{"formula": "orthorhombic TiPdAu2(021) surface", "sg": "Pmmn", "xc": "r2SCAN", "WF [eV]": 4.74}